{"compound": "(11-20)-oriented CrN surface", "space_group": "P63/mmc, No. 194", "system": "6.6 Å film", "method": "PBEsol", "remark": "doubtful", "average DOS within approximately ±0.2 eV of the Fermi level [states/eV per atom]": 0.721, "spin polarization near the Fermi level [%]": 1.70, "highest spin magnetic moment among all atomic sites [μ_B]": 0.944}
{"compound": "Ti2F3Br3", "space_group": "Amm2", "method": "r2SCAN+D3(BJ)", "mean atomic volume [Å³ per atom]": 23.0}
{"compound": "(010)-oriented MnFe3Co surface", "space_group": "Imm2, No. 44", "system": "3.5 Å film", "method": "HSE06", "computed bandgap energy [eV]": 0.00}
{"compound": "(101)-oriented Ti4VGe3 surface", "space_group": "I4/mcm, No. 140", "system": "6.6 Å film", "method": "LDA", "average DOS within approximately ±0.2 eV of the Fermi level [states/eV per atom]": 1.172}
{"compound": "ferroelectric LiNbO3", "space_group": "R3c", "system": "Rh substituting for Li, 1 in 14", "method": "PBEsol", "total spin moment per cell [μ_B]": 2, "highest spin magnetic moment among all atomic sites [μ_B]": 1.297}
{"compound": "beta-MoSi2", "system": "niobium substitutional on silicon, 1 in 18", "method": "HSE06", "computed energy of the lowest unoccupied state relative to the highest occupied state [eV]": 0.000}
{"compound": "TiNi6Zn", "space_group": "P4/mmm", "system": "neutral Ti vacancy, 32-atom cell, from the pure elements", "method": "PET-OMat-S (machine-learned potential)", "energy of formation [eV]": 3.97}
{"compound": "LaZr2CrN4", "space_group": "P21/m, No. 11", "system": "phosphorus substitutional on nitrogen (next to 1 Cr), 1 in 16", "method": "HISS", "average DOS within approximately ±0.4 eV of the Fermi level [states/eV per atom]": 0.135, "spin polarization near the Fermi level [%]": -38.79, "total spin moment per cell [μ_B]": 14.89, "highest spin magnetic moment among all atomic sites [μ_B]": 3.215}
{"compound": "BiAlO3", "space_group": "P4mm, No. 99", "method": "r²SCAN", "a-axis lattice constant [Å]": 3.624, "lattice parameter c [Å]": 4.497}
{"compound": "MgHgZn2Se4", "space_group": "I-42m", "method": "PET-OMat-S+D3(BJ) (machine-learned potential)", "elastic stiffness c44 [GPa]": 26.93, "polycrystalline Poisson's ratio ν (Hill average)": 0.340, "aggregate compressional wave velocity V_P [km/s]": 3.805, "shear sound speed (polycrystalline) [km/s]": 1.872, "Debye temperature (elastic) [K]": 214.0}
{"compound": "(100)-oriented CaYZn4 surface", "space_group": "Immm, No. 71", "system": "8.8 Å film", "method": "LDA", "vacuum work function [eV]": 3.82}
{"compound": "Sn6SiO8", "space_group": "I-4m2, No. 119", "method": "HSE12", "computed largest spacing between adjacent energy levels near the Fermi level [eV]": 2.485, "computed energy of the lowest unoccupied state relative to the highest occupied state [eV]": 2.485}
{"compound": "AgCu2Al2", "space_group": "P4/mbm", "system": "(100) surface, 10.7 Å film", "method": "PBEsol+D3", "vacuum work function [eV]": 4.51}
{"compound": "TaWMo4Al2", "space_group": "R-3m, No. 166", "method": "PET-MAD-S 1.6 (machine-learned potential)", "remark": "without LO-TO splitting", "maximum zone-center phonon frequency (no LO-TO splitting) [cm⁻¹]": 307}
{"compound": "Ni4Cu3Zn", "space_group": "I4/mmm, No. 139", "method": "HSEsol", "average DOS within approximately ±0.4 eV of the Fermi level [states/eV per atom]": 0.471}
{"compound": "VPd8", "space_group": "I4/mmm, No. 139", "system": "gold substitutional on palladium (next to 10 Pd and 2 V), 1 in 24", "method": "HSE06", "average DOS within approximately ±0.4 eV of the Fermi level [states/eV per atom]": 0.616}
{"compound": "NaCa3RuO6", "space_group": "R-3c, No. 167", "method": "r²SCAN", "remark": "not the ground state", "highest spin magnetic moment among all atomic sites [μ_B]": 1.755}
{"compound": "PdPtSn", "space_group": "P-62m", "system": "Bi substituting for Sn (next to 6 Pd and 3 Pt), 1 in 9", "method": "LDA", "remark": "doubtful: it includes the strain energy of another functional's geometry", "substitution energy E_sub [eV]": 1.17}
{"compound": "MoCo3Si5", "space_group": "I-4m2", "system": "Ni substituting for Co (next to 8 Si), 1 in 12", "method": "N12", "average DOS within approximately ±0.4 eV of the Fermi level [states/eV per atom]": 0.305}
{"compound": "CaNi2O5", "space_group": "Cmcm, No. 63", "system": "copper substitutional on nickel, 25% Cu", "method": "HSE06", "remark": "not the ground state; doubtful", "total spin moment per cell [μ_B]": 6.999}
{"compound": "RbAlSbH", "space_group": "R3m, No. 160", "method": "PBEsol", "remark": "doubtful", "m_e* [m_0]": 0.38}
{"compound": "ZrGaAl2", "space_group": "I4/mmm, No. 139", "system": "neutral aluminum on the zirconium site, 36-atom cell, from the pure elements", "method": "PBEsol", "energy of formation [eV]": 2.89}
{"compound": "Cs2OsO4", "space_group": "I-42m, No. 121", "method": "PBEsol", "mean atomic volume [Å³ per atom]": 27.9}
{"compound": "Co2Pt2Cu3", "space_group": "R3m, No. 160", "method": "PBEsol", "E_form [eV per atom]": 0.06}